Calculated properties

We ran r2SCAN on HSE06 geometries on a C-for-N substitution paired with a B-for-Si substitution (C_N–B_Si) in Si2N2O (Cmc2_1) (charge -1, spin 1/2, about C1 symmetry, nucleus: Si with 1 O at 1.63 Å, 2 N at 1.72 to 1.75 Å and 1 C at 1.81 Å, 1.81 Å from the atom with the most spin) and found that its net spin on the atom (in its Voronoi cell) is 0.021 electrons. We ran r2SCAN+rVV10 on initially bare Ag(111), after adsorbing 6.9 Br per nm² (0.86 nm² cell) (remark: a rebuilt layer, which a real surface needn't reach) and found that its mean Bader charge before the modification (surface Ag bonded to 2 Br of the added atoms) is -0.02 e, its mean Bader charge after the modification (surface Ag bonded to 2 Br of the added atoms) is 0.20 e, its mean length of the intact back bonds to Ag before the modification (surface Ag bonded to 2 Br of the added atoms) is 2.881 Å and its mean length of the intact back bonds to Ag after the modification (surface Ag bonded to 2 Br of the added atoms) is 2.884 Å. We ran PBE0-D3(BJ)//ωB97X-D3(BJ) on the gas-phase abstraction ScCp2Cl + H → ScCp2 + HCl (remark: the same calculation in ωB97M-V missed its lab check on activation energies; the saddle lies below the separated products) and found that its activation enthalpy at 298 K (from separated reactants, doublet path) is 27.7 kJ/mol. We ran HSE06 hybrid DFT on a La-for-Hf substitution paired with a C-for-O substitution (La_Hf–C_O) in monoclinic HfO2 (P2_1/c) (at the O site with 3 Hf neighbors (average distance 2.08 Å), spin moment 1 μB in the +2 charge state and 2 μB in the +1 charge state, with the +2 charge state in a metastable structure) (remark: it has rearranged away from the named sites; one charge is never the lowest (negative U); such energies were too low in their lab check) and found that its vertical emission energy if radiative (electron capture at charge +2) is 1.85 eV and its vertical photoionization energy (electron release from charge +1) is 4.71 eV. We ran HSE06 hybrid DFT on Al on Si's site in ZrSiO4 (I41/amd) (net spin 1 μB at charge 0 and 0 μB at charge -1) (remark: the same atoms are lower as another defect; the carrier changes its orbital on the way; from an extrapolated curve; such barriers missed their lab check, and real ones can be far lower) and found that its classical capture barrier from the configuration-coordinate curves (hole capture at charge -1) is 0.05 eV and its Marcus capture barrier (hole capture at charge -1) is 0.07 eV. We ran r2SCAN+rVV10 on a Si atom (in C4H13N2Si; bonded to H and 2 N, and to Ti of the surface) of the adsorbed product of the step SiH(NMe2)3 → SiH(NMe2)2* + NMe2* on clean (100) surface of TiN (at a coverage of 0.86/nm²) (remark: the program warned about the relaxation's electronic state; the product may have lower forms) and found that its bond length Si-H is 1.51 Å, its shortest bond length Si-N is 1.74 Å, its longest bond length Si-N is 1.90 Å, its bond length Si-Ti (to the surface) is 2.61 Å and its height above the adsorbate-free surface's top heavy atom is 2.4 Å. When ZrCl4 adsorbed on GaN(10-10), with one OH on each top Ga and one H on each top N (coverage 1.01 per nm², intact) is calculated with r2SCAN+rVV10 (remark: not checked against measurements), the adsorption energy (negative if bound) is -2.49 eV. When a random atom in amorphous In-Zn oxide (In:Zn = 5:1) (defect-free) is calculated with LAK ΔSCF on r2SCAN geometries (remark: not checked against measurements; a learned potential made the glass), the core-level O 1s binding-energy shift (relative to its element's mean in the defect-free film, mean over the 16 sites where it's bonded to 3 In and 1 Zn) is 0.02 eV, the core-level O 1s binding-energy shift (relative to its element's mean in the defect-free film, mean over the 18 sites where it's bonded to 4 In) is 0.14 eV, the core-level Zn 2p binding-energy shift (relative to its element's mean in the defect-free film, mean over 14 sites) is 0.04 eV, the core-level Zn 2p binding-energy shift (relative to its element's mean in the defect-free film, lowest of 14 sites) is -0.31 eV, the core-level Zn 2p binding-energy shift (relative to its element's mean in the defect-free film, highest of 14 sites) is 0.50 eV and the scatter (1σ) of the core-level Zn 2p binding-energy shift (over 14 sites) is 0.23 eV. When the etch step (*Ge)2(*GeF)GeF + H2O(g) + H2O(g) → (*Ge)2(*GeF)Ge(OH) + HF(g) + H2O(g) (H2O replacing F, with a second H2O as the proton's relay) on Ge(100)-(2×1), with one F on each dimer atom (1.28 nm² cell) is calculated with rev-vdW-DF2//r2SCAN+rVV10 (remark: not checked against measurements), the co-adsorption energy of both molecules before reaction (negative if bound) is -1.37 eV, the reaction energy (from the separated reactants to the separated products) is 0.15 eV, the reaction energy (from the separated reactants to the adsorbed products, before desorption) is -1.22 eV and the desorption energy of both gaseous products is 1.37 eV. When a shorted capacitor of polar (Pca21) ZrO2 (001) between W(110) electrodes (8 cation planes thick, bcc W strained to fit the film, abrupt single-domain model, polarization counted from cubic fluorite, with 1/2 N added for each outermost cation at its top interface, polarized away from the top interface) is calculated with PBEsol with a finer k-mesh on r2SCAN+rVV10 geometries (remark: the same calculation in HSE06 missed its lab check), the electron barrier (interface that the polarization points away from) is 1.22 eV, the electron barrier (interface that the polarization points toward) is 1.62 eV, the hole barrier (interface that the polarization points away from) is 2.64 eV and the hole barrier (interface that the polarization points toward) is 2.23 eV. We ran DFT (PBEsol) on the band of the torsion of OH bonded to Si (one mode per cell) at the reacting site before the step Hf-O-H* + HfCl4 → Hf-O-HfCl3* + HCl (earlier: HfCl4 binds at O-H and loses Cl as HCl, then H2O replaces the grafted group's Cl with OH, releasing HCl (three times)) on α-cristobalite SiO2(101) with 4.9 single silanols per nm² (1.6 nm² cell) (remark: such values missed their lab check in r2SCAN+rVV10) and found that its harmonic wavenumber is 869 cm-1. We ran r2SCAN+rVV10 on the reaction Cu* + TiF4(g) → [1 Ti in Cu's place, with 2 F adsorbed]* + CuF2(g) at a top Cu atom (originally bonded to 3 O) on bare CuO(111) (1.39 nm² cell) (remark: not checked against measurements; r2SCAN+rVV10 distorts this crystal's cell) and found that its reaction energy of the conversion is 1.38 eV. We ran r2SCAN meta-GGA on vacancy-mediated Ti diffusion in Al3Nb (I4/mmm) (occupying the Al lattice site, associated with a missing Al atom) and found that its Bader charge of Ti (at the transition state) is 1.07 e, its magnetic moment of Ti (at the transition state) is 0 μB, its relaxation volume (at the transition state) is 2.1 Å³, its shortest Ti-Al distance (at the transition state) is 2.73 Å and its shortest Ti-Nb distance (at the transition state) is 2.80 Å. When an O atom (bonded to 2 In and 1 Ga; 2.98 Å from the defect) at interstitial H (charge -1; as H on metal; nearest metals In at 1.9 Å, In at 1.9 Å, Ga at 2.3 Å, In at 3.2 Å and Ga at 3.3 Å) in amorphous In-Ga oxide (In:Ga = 2:1) is calculated with HSE06 on r2SCAN geometries (remark: such values missed their lab check; a learned potential made the glass; usually not the lowest form at this charge), the quadrupole coupling C_Q of ¹⁷O is 5.11 MHz. When GaP (F-43m) with S on 3.12% of the P sites (7.7×10²⁰ cm⁻³) (periodic array of neutral dopants, at the undoped r2SCAN lattice, no spin-orbit coupling) is calculated with r2SCAN meta-GGA (remark: the same calculation in HSE06 missed its lab check; the sampled k-points may miss some valleys), the Fermi level above the valence band edge is 2.076 eV, the optical effective mass of the electrons is 0.424 m_e and the unscreened plasma energy is 1.58 eV. We ran optB88-vdW//rev-vdW-DF2 on the reaction Mo((CH3)3CN)2(N(CH3)2)2* → Mo((CH3)3CN)2(CH3NCH2)(N(CH3)2)* + H* on Mo(321) precovered with 7.8 H per nm² (supercell area of 1.67 nm²) (remark: the same calculation in rev-vdW-DF2 missed its lab check on clean surfaces' barriers; the clean surface's value is doubtful) and found that its energy of the transition state less that on the clean surface, both relative to the gas is 0.87 eV. When polar orthorhombic (Pca21) Hf0.5Zr0.5O2 with Sr on 3.12% of the cation sites and compensating vacancies on 1.56% of the O sites ((111) film at -1% biaxial strain, one quasi-random Zr16Hf15SrO63 cell, uniform polarization reversal through the tetragonal structure) is calculated with DFT-LDA (remark: the same calculation in r2SCAN+rVV10 missed its lab check; real films switch at far lower fields), the intrinsic coercive field from the path's steepest slope (forward) is 10.2 MV/cm and the intrinsic coercive field from the path's steepest slope (backward) is 7.7 MV/cm. When the reaction NiCp(NO)* → Ni(cyclo[CCHCHCHCH])(NO)* + H* on Ni/Si-terminated NiSi(111) precovered with 7.8 Ni per nm² (supercell area of 1.16 nm²) is calculated with rev-vdW-DF2, the C-H distance in the transition state (breaking bond) is 1.70 Å, the magnitude of the transition state's imaginary frequency (rigid slab) is 900 cm-1, the net Bader charge on the adsorbate in the transition state is -0.89 e and the zero-point correction to the forward barrier is -0.15 eV. We ran PBEsol on HSE06 geometries on a Sc-for-Si substitution paired with a Be-for-Si substitution (Sc_Si–Be_Si) in 4H-SiC (P6_3mc) (4H polytype, charge 0, spin 1/2, on the quasi-cubic site of Si and the quasi-cubic site of Si, about C1 symmetry, nucleus: Si with 4 C at 1.85 to 1.90 Å, 4.01 Å from the atom with the most spin, mean of 2 alike) (remark: the isotropic part lacks core polarization) and found that its isotropic ²⁹Si hyperfine coupling a is -13.0 MHz and its axial ²⁹Si hyperfine coupling b (A∥ = a + 2b) is -1.54 MHz. We ran r2SCAN+rVV10 on the reaction 1/2 O2(g) → O(surface) on O/Au(111) with 3.4 O atoms nm⁻² adsorbed on the originally clean surface (0.87 nm² supercell) (remark: this method missed its lab check; a rebuilt layer, which a real surface needn't reach) and found that its mean reaction energy (from zero up to this coverage) is -0.13 eV and its mean reaction energy (from 1.1 per nm² up to this coverage) is -0.10 eV. We ran RPBE at r2SCAN's lattice on B on Al's site next to a vacancy of N in wurtzite AlN (P63mc) (charge +2, Cs symmetry, local vibrational mode: the 2nd highest of 2) and found that its harmonic wavenumber is 965 cm-1. We ran PBEsol on r2SCAN+rVV10 geometries on a shorted capacitor of polar (Pca21) Hf0.5Zr0.5O2 (001) between Ta-ended TaC(111) electrodes (8 cation planes thick, ordered alloy, rock-salt TaC strained to fit the film, abrupt single-domain model, polarization counted from cubic fluorite, polarized from bottom to top, with one O moved from the film's outermost layer into the electrode at the bottom interface, one per 79 Å², neutral cell) (remark: the same calculation in r2SCAN+rVV10 missed its lab check) and found that its energy to move that O into the electrode is 6.99 eV. When an Au-for-In substitution (Au_In) in zinc-blende InAs (neutral charge state, spin magnetic moment 2 μB) is calculated with r2SCAN + T-matrix and Boltzmann transport (remark: this method missed its lab check; leaves out scattering by the defect's spin or reorientation; the host's gap nearly or wholly closes in this functional; sensitive to a small gap between the defect's levels), the threshold defect concentration (lowering the lattice thermal conductivity at 300 K by 10%) is 1.7e+18 cm⁻³ and the threshold defect concentration (lowering the lattice thermal conductivity at 300 K by 50%) is 4.2e+19 cm⁻³. We ran r2SCAN+rVV10 on the etch step (*N)2(*NH)Si(OH) + HF(g) + NH3(g) → (*N)(*NH)SiF(OH) + *NH + NH3(g) (HF breaking the Si-N back bond (to *N), with NH3 as the proton's relay) on (0001) surface of β-Si3N4 terminated by OH (6.0 nm⁻²) and NH (6.0 nm⁻²) (cell area 1.50 nm²) (remark: a proton is already shared or passed in the adsorbed state; the saddle covers only a later part of the step; the surface is metastable, as it has a lower form) and found that its zero-point correction to the activation barrier (from the adsorbed state) is -0.06 eV.